{"compound": "amorphous In-Ga oxide (In:Ga = 2:1)", "system": "O atom (bonded to 3 In; 2.85 Å from the defect) at an O vacancy (charge 0; the missing O was bonded to 1 In and 2 Ga; nearest metals Ga at 2.0 Å, In at 2.1 Å, Ga at 2.3 Å, In at 2.4 Å and In at 3.2 Å)", "method": "DFT-r2SCAN", "remark": "not checked against measurements; a learned potential made the glass; with the core hole its sign may differ", "O 1s XPS binding energy shift (initial-state approximation) referenced to the mean of all O sites in the defect-free film [eV]": -0.25, "O 1s BE shift (initial state only, same atom, defective minus pristine) [eV]": 0.16}
{"compound": "amorphous In-Ga-Zn-O (In:Ga:Zn = 2:1:1)", "system": "O atom (bonded to 3 In; 3.58 Å from the defect) at an O vacancy holding one H (charge -1; as H on metal; the missing O was bonded to 1 In, 1 Ga and 1 Zn; nearest metals In at 2.2 Å, In at 2.6 Å, Ga at 3.3 Å, Zn at 3.6 Å and Ga at 3.8 Å)", "method": "DFT-r2SCAN", "remark": "not checked against measurements; a learned potential made the glass; it may ionize in a larger cell; metals trap two of the electrons, and in HSE06 such forms are almost never as stable as charge +1; includes a lasting rearrangement of the glass; without the cell's charged background, about 0.2 eV higher per unit of positive charge; with the core hole its sign may differ", "O 1s XPS binding energy shift (initial-state approximation) referenced to the mean of all O sites in the defect-free film [eV]": -0.15, "O 1s BE shift (initial state only, same atom, defective minus pristine) [eV]": 0.02}
{"compound": "amorphous InGaZnO4 (cooled at 270 K/ps)", "system": "O atom (bonded to 1 Ga and 2 Zn; 3.42 Å from the defect) at an O vacancy holding two H (charge +2; as one H on metal and a hydroxyl; the missing O was bonded to 2 In and 2 Ga; nearest metals Ga at 1.8 Å, In at 2.0 Å, Ga at 2.4 Å, In at 2.6 Å and In at 3.7 Å)", "method": "DFT-r2SCAN", "remark": "not checked against measurements; a learned potential made the glass; without the cell's charged background, about 0.2 eV higher per unit of positive charge; with the core hole its sign may differ", "O 1s XPS binding energy shift (initial-state approximation) referenced to the mean of all O sites in the defect-free film [eV]": -0.23, "O 1s BE shift (initial state only, same atom, defective minus pristine) [eV]": 0.27}
{"compound": "Ga2O3 (amorphous)", "system": "O atom (bonded to 3 Ga; 2.61 Å from the defect) at an O vacancy holding two H (charge +2; as one H on metal and a hydroxyl; the missing O was bonded to 3 Ga; nearest metals Ga at 1.8 Å, Ga at 1.8 Å, Ga at 2.6 Å, Ga at 3.1 Å and Ga at 3.5 Å)", "method": "DFT-r2SCAN", "remark": "not checked against measurements; a learned potential made the glass; without the cell's charged background, about 0.2 eV higher per unit of positive charge; with the core hole its sign may differ", "O 1s XPS binding energy shift (initial-state approximation) referenced to the mean of all O sites in the defect-free film [eV]": 0.08, "O 1s BE shift (initial state only, same atom, defective minus pristine) [eV]": 0.06}
{"compound": "a-InGaO (In:Ga = 1:1)", "system": "O atom (bonded to 1 In and 2 Ga; 3.74 Å from the defect) at an O vacancy (charge +2; the missing O was bonded to 4 In; nearest metals In at 2.1 Å, In at 2.2 Å, In at 2.5 Å, In at 2.7 Å and Ga at 3.7 Å)", "method": "DFT-r2SCAN", "remark": "not checked against measurements; a learned potential made the glass; without the cell's charged background, about 0.2 eV higher per unit of positive charge; with the core hole its sign may differ", "O 1s XPS binding energy shift (initial-state approximation) referenced to the mean of all O sites in the defect-free film [eV]": -0.33, "O 1s BE shift (initial state only, same atom, defective minus pristine) [eV]": -0.58}
{"compound": "amorphous In-Ga-Zn-O (In:Ga:Zn = 5:1:3)", "system": "O atom (bonded to 1 In and 3 Zn; 2.88 Å from the defect) at an O vacancy (charge 0; the missing O was bonded to 2 In and 2 Zn; nearest metals In at 1.4 Å, Zn at 1.8 Å, Zn at 2.6 Å, In at 2.6 Å and Zn at 3.1 Å)", "method": "DFT-r2SCAN", "remark": "not checked against measurements; a learned potential made the glass; with the core hole its sign may differ", "O 1s XPS binding energy shift (initial-state approximation) referenced to the mean of all O sites in the defect-free film [eV]": 0.33, "O 1s BE shift (initial state only, same atom, defective minus pristine) [eV]": 0.19}
{"compound": "amorphous In-Ga-Zn-O (In:Ga:Zn = 4:1:1)", "system": "O atom (bonded to 1 In and 3 Zn; 3.78 Å from the defect) at interstitial H (charge +1; as a hydroxyl; nearest metals Zn at 2.2 Å, Zn at 2.3 Å, In at 2.7 Å, In at 2.7 Å and In at 2.8 Å)", "method": "DFT-r2SCAN", "remark": "not checked against measurements; a learned potential made the glass; includes a lasting rearrangement of the glass; without the cell's charged background, about 0.2 eV higher per unit of positive charge; with the core hole its sign may differ", "O 1s XPS binding energy shift (initial-state approximation) referenced to the mean of all O sites in the defect-free film [eV]": -0.13, "O 1s BE shift (initial state only, same atom, defective minus pristine) [eV]": 0.02}
{"compound": "amorphous Ga-Zn oxide (Ga:Zn = 2:1)", "system": "O atom (bonded to 3 Ga; 2.83 Å from the defect) at an O vacancy (charge +2; the missing O was bonded to 3 Ga; nearest metals Ga at 2.2 Å, Ga at 2.2 Å, Ga at 2.8 Å, Ga at 3.3 Å and Zn at 3.4 Å)", "method": "DFT-r2SCAN", "remark": "not checked against measurements; a learned potential made the glass; includes a lasting rearrangement of the glass; without the cell's charged background, about 0.2 eV higher per unit of positive charge; with the core hole its sign may differ", "O 1s XPS binding energy shift (initial-state approximation) referenced to the mean of all O sites in the defect-free film [eV]": 1.03, "O 1s BE shift (initial state only, same atom, defective minus pristine) [eV]": 0.10}
{"compound": "amorphous In-Ga-Zn oxide (In:Ga:Zn = 4:2:3)", "system": "O atom (bonded to 2 In, 1 Ga and 1 Zn; 3.75 Å from the defect) at interstitial H (charge +1; as a hydroxyl; nearest metals Zn at 2.5 Å, In at 2.6 Å, Ga at 2.6 Å, In at 3.3 Å and Ga at 3.4 Å)", "method": "DFT-r2SCAN", "remark": "not checked against measurements; a learned potential made the glass; includes a lasting rearrangement of the glass; without the cell's charged background, about 0.2 eV higher per unit of positive charge; with the core hole its sign may differ", "O 1s XPS binding energy shift (initial-state approximation) referenced to the mean of all O sites in the defect-free film [eV]": -0.09, "O 1s BE shift (initial state only, same atom, defective minus pristine) [eV]": -0.01}
{"compound": "SiO2 on (001) silicon", "system": "model's only O atom bonded to one H and one Si in the amorphous SiO2 in a stack", "method": "PBEsol on HSE06 geometries", "remark": "atoms' shifts narrowly missed their lab check; one small model of the interface", "O 1s ΔBE (initial state) vs. the a-SiO2 interior average [eV]": -0.42}
{"compound": "amorphous Ga-Zn oxide (Ga:Zn = 1:5)", "system": "O atom (bonded to 1 Ga and 2 Zn; 3.58 Å from the defect) at an O vacancy holding one H (charge +1; as H on metal; the missing O was bonded to 2 Ga and 1 Zn; nearest metals Ga at 1.7 Å, Zn at 1.8 Å, Ga at 3.0 Å, Zn at 3.5 Å and Zn at 3.5 Å)", "method": "DFT-r2SCAN", "remark": "not checked against measurements; a learned potential made the glass; includes a lasting rearrangement of the glass; without the cell's charged background, about 0.2 eV higher per unit of positive charge; with the core hole its sign may differ", "O 1s XPS binding energy shift (initial-state approximation) referenced to the mean of all O sites in the defect-free film [eV]": -0.64, "O 1s BE shift (initial state only, same atom, defective minus pristine) [eV]": -0.15}
{"compound": "amorphous In-Ga-Zn-O (In:Ga:Zn = 1:1:2)", "system": "O atom (bonded to 1 In, 1 Ga and 2 Zn; 3.65 Å from the defect) at an O vacancy holding one H (charge +1; as H on metal; the missing O was bonded to 1 In and 2 Zn; nearest metals Zn at 1.8 Å, Zn at 1.9 Å, In at 2.8 Å, Zn at 2.8 Å and Zn at 3.3 Å)", "method": "DFT-r2SCAN", "remark": "not checked against measurements; a learned potential made the glass; without the cell's charged background, about 0.2 eV higher per unit of positive charge; with the core hole its sign may differ", "O 1s XPS binding energy shift (initial-state approximation) referenced to the mean of all O sites in the defect-free film [eV]": 0.02, "O 1s BE shift (initial state only, same atom, defective minus pristine) [eV]": -0.06}
{"compound": "a-InZnO (In:Zn = 2:1)", "system": "O atom (bonded to 3 In and 1 Zn; 2.86 Å from the defect) at interstitial H (charge -1; as H on metal; nearest metals Zn at 1.6 Å, Zn at 1.7 Å, In at 3.0 Å, Zn at 3.3 Å and In at 3.4 Å)", "method": "DFT-r2SCAN", "remark": "not checked against measurements; a learned potential made the glass; usually not the lowest form at this charge; without the cell's charged background, about 0.2 eV higher per unit of positive charge; with the core hole its sign may differ", "O 1s XPS binding energy shift (initial-state approximation) referenced to the mean of all O sites in the defect-free film [eV]": -0.12, "O 1s BE shift (initial state only, same atom, defective minus pristine) [eV]": 0.10}
{"compound": "amorphous In-Ga-Zn oxide (In:Ga:Zn = 1:3:2)", "system": "O atom (bonded to 1 In, 1 Ga and 1 Zn; 2.97 Å from the defect) at an O vacancy holding one H (charge -1; as H on metal; the missing O was bonded to 2 In and 1 Ga; nearest metals In at 1.4 Å, In at 1.8 Å, Ga at 2.3 Å, Zn at 3.4 Å and Zn at 3.4 Å)", "method": "DFT-r2SCAN", "remark": "not checked against measurements; a learned potential made the glass; metals trap two of the electrons, and in HSE06 such forms are almost never as stable as charge +1; without the cell's charged background, about 0.2 eV higher per unit of positive charge; with the core hole its sign may differ", "O 1s XPS binding energy shift (initial-state approximation) referenced to the mean of all O sites in the defect-free film [eV]": -0.17, "O 1s BE shift (initial state only, same atom, defective minus pristine) [eV]": -0.12}
{"compound": "a-InZnO (In:Zn = 1:5)", "system": "O atom (bonded to 4 Zn; 3.27 Å from the defect) (the higher in shift of 2 such) at an O vacancy (charge +2; the missing O was bonded to 4 Zn; nearest metals Zn at 1.9 Å, Zn at 2.3 Å, Zn at 2.3 Å, Zn at 2.6 Å and Zn at 3.1 Å)", "method": "DFT-r2SCAN", "remark": "not checked against measurements; a learned potential made the glass; without the cell's charged background, about 0.2 eV higher per unit of positive charge; with the core hole its sign may differ", "O 1s XPS binding energy shift (initial-state approximation) referenced to the mean of all O sites in the defect-free film [eV]": 0.03, "O 1s BE shift (initial state only, same atom, defective minus pristine) [eV]": -0.05}
{"compound": "a-InGaO (In:Ga = 1:2)", "system": "O atom (bonded to 2 In and 1 Ga; to 2 In and 2 Ga without the defect; 3.52 Å from the defect) at an O vacancy holding one H (charge -1; as H on metal; the missing O was bonded to 4 In; nearest metals In at 2.0 Å, In at 2.1 Å, In at 2.2 Å, In at 2.8 Å and Ga at 3.3 Å)", "method": "DFT-r2SCAN", "remark": "not checked against measurements; a learned potential made the glass; metals trap two of the electrons, and in HSE06 such forms are almost never as stable as charge +1; without the cell's charged background, about 0.2 eV higher per unit of positive charge; with the core hole its sign may differ", "O 1s XPS binding energy shift (initial-state approximation) referenced to the mean of all O sites in the defect-free film [eV]": -0.23, "O 1s BE shift (initial state only, same atom, defective minus pristine) [eV]": -0.47}